Calculated properties

r²SCAN+rVV10 run on PbSb2Te4 (R-3m, #166), ultrathin sheet, 2 ML finished: valence band maximum below the vacuum level = 4.85 eV
PBE0@PBE run on AlTaO4 (C2/m, #12), (001) surface, 12.4-Å-thick slab finished: valence band maximum below the vacuum level = 8.53 eV
DFT (PBEsol) run on ordered GaP0.2As0.8 (R3m, #160), (11-20) surface, 4.0-Å-thick slab finished: valence band maximum below the vacuum level = 5.29 eV
DFT-LDA run on K2AgTaS4 (Fddd, #70), (010) surface, 6.8-Å-thick slab finished: valence band maximum below the vacuum level = 5.07 eV
PBE+D3(BJ) run on ordered W0.5Mo0.5Se2 (Pmmn, #59), ultrathin sheet, 3 ML finished: valence band maximum below the vacuum level = 4.91 eV
DFT (PBE) run on TiSnSe4 (Imma, #74), (110) surface, 8.0-Å-thick slab finished: valence band maximum below the vacuum level = 5.78 eV
DFT (PBE) run on layered hexagonal AlN, (10-10) surface, 17.2-Å-thick slab finished: valence band maximum below the vacuum level = 4.52 eV; vs experimental value: AlN (P63mc): ionisation energy 9.5 eV (air-exposed epitaxial film, unchanged after sputter and anneal, synchrotron ARUPS)
PBE+D3(BJ) run on ordered GaSe0.5S0.5 (P3m1, #156), ultrathin sheet, 2 ML finished: valence band maximum below the vacuum level = 5.59 eV
DFT (r2SCAN) run on 2H-SnS2 (P-3m1), sheet, 2 layers finished: valence band maximum below the vacuum level = 7.08 eV; vs experimental value: SnS2 (P-3m1): ionisation energy 6.44 eV (single crystal, 300 K, slight surface contamination, possible band bending, XPS)
HSE06@PBE run on NaCl, (001)-cut slab, thickness ≈ 14 Å, Ag substituted for the outermost Na finished: valence band maximum below the vacuum level = 6.90 eV
rev-vdW-DF2 run on ordered MoS1.5Se0.5 (P21/m, #11), ultrathin sheet, 2 ML finished: valence band maximum below the vacuum level = 5.91 eV
r²SCAN+D3(BJ) run on CdCl2 (R-3m, #166), ultrathin sheet, 2 ML finished: valence band maximum below the vacuum level = 8.36 eV